Simulation summary

We ran r²SCAN+rVV10 on β-Si₃N₄(101̄0) (4.5 NH₂ nm⁻², 4.5 NH nm⁻²) covered with 6.0 nm⁻² of adsorbed HF (1.32 nm² cell) and found that its number of broken back bonds in the cell is 0.
When the second transition state in the aqueous cleavage of the Si-O bond of SiF3-OSiH3 (a cluster model of SiO2) by NH2OH (by its O) (3 further explicit waters, etchant at 1 mol/L, associative path; at this point: H transfer) is calculated with ωB97M-V/SMD//B3LYP-D4, the Si-O Wiberg bond order (bond to the leaving group) is 0.70, the intrinsic atomic orbital charge on the central Si is 2.02 e and the intrinsic atomic orbital charge on the leaving O is -1.03 e.
When the reaction Pt(CH2)(CH3)(cod)* → Pt(CH3)(cod)* + CH2* on Pt(111) (cod: 1,5-cyclooctadiene) is calculated with harmonic transition-state theory on optB88-vdW//rev-vdW-DF2 (remark: the same calculation in rev-vdW-DF2 missed its lab check on barriers; an adsorbate's ring lies on the surface, and has nearly left its metal), the log10 of the forward rate constant in s⁻¹ (200 °C) is 9.5, the log10 of the forward rate constant in s⁻¹ (300 °C) is 10.2 and the log10 of the forward rate constant in s⁻¹ (400 °C) is 10.7.
When the gas-phase reaction Hf(MeCp)2(CH3)2 + Si(NH2)4 → Hf(MeCp)(CH3)2(NH2) + Si(NH2)3(cyclo[C(CH3)CHCHCHCH]) (second reactant: a molecular model of an amino group; surface modeled: silicon nitride) is calculated with ωB97X-D3(BJ), the Hf-N distance (new bond in the first product) is 2.04 Å, the Hf-N Mayer bond order (new bond in the first product) is 1.13, the Hirshfeld charge on the Hf in the first product is 0.64 e, the Si-C distance (new bond in the second product) is 1.92 Å, the Si-C Mayer bond order (new bond in the second product) is 0.86 and the Hirshfeld charge on the Si in the second product is 0.45 e.
When iron in an interstitial position (Feᵢ) in anosovite-type Ta₃N₅ is calculated with r2SCAN meta-GGA, the distance from the Fe atom to its nearest neighbour, N (charge +4) is 1.87 Å, the distance from the Fe atom to its nearest neighbour, N (charge +3) is 2.16 Å, the distance from the Fe atom to its nearest neighbour, N (charge +2) is 2.22 Å, the distance from the Fe atom to its nearest neighbour, N (charge +1) is 2.23 Å and the distance from the Fe atom to its nearest neighbour, N (charge 0) is 2.02 Å.
When hexafluorobutadiene adsorbed on Si0.5Ge0.5(100), with OH on each dimer's Si and H on its Ge, on alternate sides of the row (coverage 0.82 per nm², intact) is calculated with RPBE-D3//r²SCAN+rVV10 (remark: not checked against measurements; one random arrangement of the alloy; at best metastable, as a reacted form is lower in r2SCAN+rVV10), the adsorption energy (negative if bound) is -0.34 eV.
When a polar Pca2_1 Hf₀.₅Zr₀.₅O₂(001) slab between the Ti faces of two TiN(111) electrodes shorted together (8 cation planes thick, ordered alloy, rock-salt TiN strained to fit the film, abrupt single-domain model, polarization counted from cubic fluorite, with La in place of all the outermost cations and 1/2 O removed for each outermost cation at its top interface, polarized away from the top interface) is calculated with r²SCAN+rVV10 (remark: not checked against measurements; the film became distorted at an interface; the reference film became distorted at an interface), the shift of the top interface's electron barrier from the stoichiometric interface's is 0.86 eV.
When a scandium–tantalum defect pair (ScHf–TaHf) in ordered Hf₀.₅Zr₀.₅O₂ [No. 7] (polar orthorhombic phase, Hf and Zr in alternate (001) planes, charge -1, spin 1/2, about C1 symmetry, nucleus: Ta with 7 O at 2.04 to 2.28 Å, part of the defect and with the most spin) is calculated with DD-PBE0 on HSE06 geometries, the net spin on the atom (in its Voronoi cell) is 0.676 electrons.
We ran ωB97M-V/SMD//B3LYP-D4 on the second intermediate in the aqueous cleavage of the Si-N bond of Si(OSiH3)(NH2)2-NHSiH3 (a cluster model of silicon oxynitride) by HF2⁻ with NH4⁺ (3 further explicit waters, etchant at 1 mol/L, its parts already together, associative path; at this point: adduct) and found that its Si-N Wiberg bond order (bond to the leaving group) is 0.82, its intrinsic atomic orbital charge on the central Si is 1.83 e, its intrinsic atomic orbital charge on the leaving N is -1.17 e and its Si-F Wiberg bond order (new bond) is 0.48.
When the Al monomer at an A step (square microfacet) on Hf(0001) is calculated with transition-state theory on r²SCAN+rVV10 with PBEsol's prefactor (remark: this method missed its lab check on barriers; the slab's magnetism may be an artefact), the rate per path of descending the step by a hop (25 °C) is 1.1e-06 s⁻¹, the rate per path of descending the step by a hop (100 °C) is 0.0063 s⁻¹, the rate per path of descending the step by a hop (250 °C) is 120 s⁻¹ and the rate per path of descending the step by a hop (400 °C) is 29000 s⁻¹.
When B substituting for Si at the Σ5 (210)[001] symmetric tilt grain boundary in diamond-cubic Si (charge -1, one solute atom per 0.99 nm²) is calculated with DD-PBE0 (remark: not checked against measurements; no finite-size charge correction), the segregation energy from a substitutional site in bulk Si (negative if bound) (most stable site) is -0.16 eV.
We ran HSE06 hybrid DFT on polar orthorhombic Hf₀.₅Zr₀.₅O₂ (space group Pca2_1) with 12.5% of the cations replaced by Gd and 6.25% of the anions replaced by F (stress-free, one quasi-random Hf14Zr14Gd4O60F4 cell, single domain, axis 1 the long one and 3 along the polarization as counted from fluorite) (remark: not checked against measurements) and found that its piezoelectric constant e33 is -1.22 C/m², its piezoelectric constant e31 is -1.63 C/m², its piezoelectric constant e32 is -1.36 C/m², its piezoelectric constant e15 is -0.25 C/m² and its piezoelectric constant e24 is 0.55 C/m².
We ran r²SCAN with a full core hole on an O atom (neighbours Ga at 1.81 Å (which has 4 O), Ga at 1.86 Å (5 O), Ga at 2.15 Å (5 O)) in amorphous Ga2O3 (defect-free, quenched sample 6, 1 eV broadening, energy scale calibrated to ZnO's measured peak) (remark: such values missed their lab check; a learned potential made the glass) and found that its onset of the O K-edge absorption (where the cross-section reaches 0.25 Mb) is 532.40 eV, its centroid of the O K-edge absorption (over 528 to 548 eV) is 538.88 eV, its peak energy of the O K-edge absorption (1st of 4 peaks) is 534.0 eV, its peak energy of the O K-edge absorption (2nd of 4 peaks) is 538.2 eV, its peak energy of the O K-edge absorption (3rd of 4 peaks) is 540.0 eV and its peak energy of the O K-edge absorption (4th of 4 peaks) is 546.3 eV.
When a Ga atom (bonded to 5 O; to 4 O without the defect; 2.87 Å from the defect) at interstitial H (charge -1; as H on metal; nearest metals Zn at 1.6 Å, Ga at 1.9 Å, Ga at 2.9 Å, Ga at 2.9 Å and Ga at 3.0 Å) in amorphous ternary oxide containing gallium and zinc in a mole ratio of 2 to 1 is calculated with HSE06 on r²SCAN geometries (remark: such values missed their lab check; a learned potential made the glass; usually not the lowest form at this charge), the quadrupole coupling C_Q of ⁷¹Ga is 11.8 MHz.
We ran DD-r²SCAN on a tungsten substitutional (WC) in diamond (C) (net spin 1 μB at charge +1 and 2 μB at charge 0) (remark: such values missed their lab check) and found that its vertical emission energy if radiative (electron capture at charge +1) is 4.23 eV, its vertical photoionization energy (electron release from charge 0) is 4.38 eV, its vertical emission energy if radiative (hole capture at charge 0) is 1.21 eV and its vertical photoionization energy (hole release from charge +1) is 1.36 eV.
We ran DD-r²SCAN on a lanthanum–vacancy defect pair (LaAl–VO) in sapphire (Al₂O₃) (net spin 0 μB at charge 0 and 1 μB at charge -1) (remark: such barriers missed their lab check, and real ones can be far lower) and found that its classical capture barrier from the configuration-coordinate curves (electron capture at charge 0) is 0.10 eV and its Marcus capture barrier (electron capture at charge 0) is 0.10 eV.